{"compound": "Cd3STe2", "space_group": "Imm2", "method": "r²SCAN", "mass per unit volume [g/cm^3]": 5.447, "average nearest-neighbor distance [angstrom]": 2.652, "length of lattice vector a [angstrom]": 4.484, "cell parameter along the b axis [angstrom]": 13.47, "unit cell dimension c [angstrom]": 6.303, "Cd-site bond length averaged over the 4 nearest neighbours [angstrom]": 2.747}
{"compound": "ordered Cs0.5Rb0.5CdSb0.5As0.5", "space_group": "P4mm", "method": "HSE06", "mass per unit volume [g/cm^3]": 5.266, "average nearest-neighbor distance [angstrom]": 3.146}
{"compound": "LaMg4Ge3", "space_group": "P4/mmm", "method": "r²SCAN", "mass per unit volume [g/cm^3]": 4.289, "average nearest-neighbor distance [angstrom]": 2.750, "length of lattice vector a [angstrom]": 4.481, "unit cell dimension c [angstrom]": 8.754, "d_avg (Ge site to first-shell neighbours) [angstrom]": 2.691}
{"compound": "CoPb2", "space_group": "Fddd", "method": "PBEsol", "mass per unit volume [g/cm^3]": 12.86, "average nearest-neighbor distance [angstrom]": 2.754, "length of lattice vector a [angstrom]": 5.450, "cell parameter along the b axis [angstrom]": 10.01, "unit cell dimension c [angstrom]": 17.93, "Pb-site bond length averaged over the 4 nearest neighbours [angstrom]": 2.821}
{"compound": "TiW2Te6", "space_group": "P-6m2", "method": "r2SCAN+rVV10", "mass per unit volume [g/cm^3]": 7.982, "average nearest-neighbor distance [angstrom]": 2.740, "length of lattice vector a [angstrom]": 3.600, "unit cell dimension c [angstrom]": 21.89, "Te-site bond length averaged over the 3 nearest neighbours [angstrom]": 2.740}
{"compound": "TlRhCrO6", "space_group": "P312", "method": "r²SCAN", "remark": "doubtful", "mass per unit volume [g/cm^3]": 7.224, "average nearest-neighbor distance [angstrom]": 1.942, "length of lattice vector a [angstrom]": 5.078, "unit cell dimension c [angstrom]": 4.687, "Rh-site bond length averaged over the 6 nearest neighbours [angstrom]": 1.947}
{"compound": "C6H9InF3NO", "space_group": "P2_1/c", "method": "r2SCAN+D3(BJ)", "mass per unit volume [g/cm^3]": 2.230, "average nearest-neighbor distance [angstrom]": 1.262, "length of lattice vector a [angstrom]": 7.890, "unit cell dimension c [angstrom]": 12.28, "In-site bond length averaged over the 4 nearest neighbours [angstrom]": 2.083}
{"compound": "CI3F", "space_group": "Pnma", "method": "r2SCAN+D3(BJ)", "mass per unit volume [g/cm^3]": 4.271, "average nearest-neighbor distance [angstrom]": 1.843, "length of lattice vector a [angstrom]": 8.850, "cell parameter along the b axis [angstrom]": 10.55, "unit cell dimension c [angstrom]": 6.855, "d_avg (I site to first-shell neighbours) [angstrom]": 2.172}
{"compound": "PtTiO4", "space_group": "C2/m", "method": "rev-vdW-DF2", "mass per unit volume [g/cm^3]": 7.148, "average nearest-neighbor distance [angstrom]": 2.000, "length of lattice vector a [angstrom]": 8.956, "cell parameter along the b axis [angstrom]": 3.067, "unit cell dimension c [angstrom]": 5.288, "angle between the a and c axes of the conventional cell [degrees]": 101.0}
{"compound": "W5MgSe8", "space_group": "F-43m", "method": "PBEsol", "mass per unit volume [g/cm^3]": 8.807, "average nearest-neighbor distance [angstrom]": 2.440, "length of lattice vector a [angstrom]": 10.59, "d_avg (W site to first-shell neighbours) [angstrom]": 2.557}
{"compound": "NaHSe", "space_group": "P4/nmm", "method": "HSE06+D3", "mass per unit volume [g/cm^3]": 2.624, "average nearest-neighbor distance [angstrom]": 1.954, "length of lattice vector a [angstrom]": 5.551, "d_avg (Se site to first-shell neighbours) [angstrom]": 1.463}
{"compound": "AlCuAgNi", "space_group": "Pmmm", "method": "r²SCAN", "mass per unit volume [g/cm^3]": 8.124, "average nearest-neighbor distance [angstrom]": 2.587, "length of lattice vector a [angstrom]": 3.535, "cell parameter along the b axis [angstrom]": 3.779, "unit cell dimension c [angstrom]": 3.933, "Ni-site bond length averaged over the 12 nearest neighbours [angstrom]": 2.653}
{"compound": "Zn3MnSr", "space_group": "Pm-3m", "method": "r²SCAN", "remark": "not the ground state", "mass per unit volume [g/cm^3]": 4.938, "average nearest-neighbor distance [angstrom]": 2.624, "length of lattice vector a [angstrom]": 4.847, "Zn-site bond length averaged over the 2 nearest neighbours [angstrom]": 2.424}
{"compound": "ordered Ba0.5Sr0.5Zr0.5Ti0.5O3", "space_group": "P4mm", "method": "r²SCAN", "mass per unit volume [g/cm^3]": 5.650, "average nearest-neighbor distance [angstrom]": 2.157, "length of lattice vector a [angstrom]": 4.081, "unit cell dimension c [angstrom]": 8.120, "Sr-site bond length averaged over the 8 nearest neighbours [angstrom]": 2.821}
{"compound": "SnTi2ZrS8", "space_group": "P3m1", "method": "r2SCAN+rVV10", "mass per unit volume [g/cm^3]": 3.628, "average nearest-neighbor distance [angstrom]": 2.497, "length of lattice vector a [angstrom]": 3.551, "unit cell dimension c [angstrom]": 23.57, "Zr-site bond length averaged over the 6 nearest neighbours [angstrom]": 2.539}
{"compound": "AlNaS2", "space_group": "I-42d", "method": "HSE06", "mass per unit volume [g/cm^3]": 2.088, "average nearest-neighbor distance [angstrom]": 2.387, "length of lattice vector a [angstrom]": 6.252, "unit cell dimension c [angstrom]": 9.285, "Na-site bond length averaged over the 4 nearest neighbours [angstrom]": 2.784}
{"compound": "ZnAl2Mg2S6", "space_group": "C2/m", "method": "r²SCAN", "mass per unit volume [g/cm^3]": 3.064, "average nearest-neighbor distance [angstrom]": 2.415, "length of lattice vector a [angstrom]": 6.073, "cell parameter along the b axis [angstrom]": 10.83, "unit cell dimension c [angstrom]": 6.263, "angle between the a and c axes of the conventional cell [degrees]": 108.6}
{"compound": "YAuSTe", "space_group": "R-3m", "method": "r2SCAN+D3(BJ)", "mass per unit volume [g/cm^3]": 7.002, "average nearest-neighbor distance [angstrom]": 2.698, "length of lattice vector a [angstrom]": 4.487, "Y-site bond length averaged over the 4 nearest neighbours [angstrom]": 2.763}
{"compound": "Sn2CSi5", "space_group": "Cmm2", "method": "r²SCAN", "mass per unit volume [g/cm^3]": 3.971, "average nearest-neighbor distance [angstrom]": 2.214, "length of lattice vector a [angstrom]": 7.617, "cell parameter along the b axis [angstrom]": 7.763, "unit cell dimension c [angstrom]": 5.513, "C-site bond length averaged over the 4 nearest neighbours [angstrom]": 2.151}
{"compound": "Al3Fe5", "space_group": "Im-3m", "system": "(001)-plane biaxial strain: +2%", "method": "PBEsol", "mass per unit volume [g/cm^3]": 6.557, "average nearest-neighbor distance [angstrom]": 2.457, "distance from aluminum to the closest atom in its first coordination shell [angstrom]": 2.457, "distance from aluminum to the furthest atom in its first coordination sphere [angstrom]": 2.457, "(001) out-of-plane strain [%]": -1.849}
{"compound": "In3B3N4As2", "space_group": "Amm2", "method": "r2SCAN+D3(BJ)", "mass per unit volume [g/cm^3]": 4.890, "average nearest-neighbor distance [angstrom]": 1.730, "length of lattice vector a [angstrom]": 5.739, "cell parameter along the b axis [angstrom]": 2.832, "unit cell dimension c [angstrom]": 24.35, "d_avg (In site to first-shell neighbours) [angstrom]": 2.103}
{"compound": "SrRaSTe", "space_group": "P2_1/m", "system": "Pm site ordering, fraction of unlike pairs = 50%", "method": "HSE06", "mass per unit volume [g/cm^3]": 5.377, "average nearest-neighbor distance [angstrom]": 3.208}
{"compound": "HfTe2", "space_group": "I-42d", "method": "PBEsol", "mass per unit volume [g/cm^3]": 6.533, "average nearest-neighbor distance [angstrom]": 2.723, "length of lattice vector a [angstrom]": 6.210, "unit cell dimension c [angstrom]": 11.43, "Hf-site bond length averaged over the 4 nearest neighbours [angstrom]": 2.723}
{"compound": "ordered AgIn0.5Ga0.5S2", "space_group": "P-3m1", "method": "r²SCAN", "mass per unit volume [g/cm^3]": 4.950, "average nearest-neighbor distance [angstrom]": 2.395, "length of lattice vector a [angstrom]": 3.716, "unit cell dimension c [angstrom]": 14.82, "S-site bond length averaged over the 4 nearest neighbours [angstrom]": 2.492}